DFT results

Crystal; Symmetry; measured; Method; Result
Mg2Fe2Se5; P-3m1; -; r²SCAN+rVV10; "ρ 4.50 g/cc; decomposition energy ΔEd (compound minus competing phases) 75 meV atom⁻¹; cohesion energy 3.79 eV per atom"
Rh1 Te4 Zr1; P6_3/mmc; -; r²SCAN+rVV10; "ρ 6.98 g/cc; decomposition energy ΔEd (compound minus competing phases) 109 meV atom⁻¹; cohesion energy 4.30 eV per atom; density of states at the Fermi level 0.54 per eV per atom"
Al1 B1 Ga1 N3; P1; -; r²SCAN; "ρ 4.14 g/cc; decomposition energy ΔEd (compound minus competing phases) 51 meV atom⁻¹; cohesion energy 5.67 eV per atom"
Ca1 Ru1 Sb2 Te6; Pmn2_1; -; r²SCAN; "ρ 6.09 g/cc; decomposition energy ΔEd (compound minus competing phases) 85 meV atom⁻¹; cohesion energy 3.19 eV per atom; density of states at the Fermi level 0.17 per eV per atom"
In2 O5 W2; P2_1/c; -; r²SCAN; "ρ 8.40 g/cc; decomposition energy ΔEd (compound minus competing phases) 38 meV atom⁻¹; cohesion energy 5.59 eV per atom; density of states at the Fermi level 0.22 per eV per atom"
Li7 Mn9 O32 Rh7; P1; -; r²SCAN+U; "ρ 5.17 g/cc; decomposition energy ΔEd (compound minus competing phases) 8 meV atom⁻¹"
Ge1 Sr6; P-31m; -; r²SCAN; "ρ 2.71 g/cc; cohesion energy 2.27 eV per atom; density of states at the Fermi level 0.25 per eV per atom"
LaAu2InO4; P-3c1; -; r²SCAN; "ρ 9.05 g/cc; decomposition energy ΔEd (compound minus competing phases) 196 meV atom⁻¹; cohesion energy 4.71 eV per atom"
O5 V2; Pnma; O5 V2 (Pmmn): density 3.35 g/cm³ (298 K), cohesive energy 5.56 eV per atom; r²SCAN; "ρ 3.36 g/cc; decomposition energy ΔEd (compound minus competing phases) 12 meV atom⁻¹; cohesion energy 5.80 eV per atom"
Hg4 Na1 Sb1 Te3; P-43m; -; r²SCAN; "ρ 7.38 g/cc; decomposition energy ΔEd (compound minus competing phases) 34 meV atom⁻¹; cohesion energy 1.63 eV per atom; density of states at the Fermi level 0.01 per eV per atom"
Fe1 N1 Ti2; R-3m; -; r²SCAN; "ρ 5.65 g/cc; decomposition energy ΔEd (compound minus competing phases) 174 meV atom⁻¹; cohesion energy 5.66 eV per atom; density of states at the Fermi level 0.54 per eV per atom"
TlSe-type TlInS2; -; -; r²SCAN; "ρ 6.09 g/cc; cohesion energy 3.28 eV per atom"